Simulation summary

We ran DFT-r2SCAN on calcite-type aluminum orthoborate [R-3c] and found that its enthalpy of formation is -2.96 eV per atom.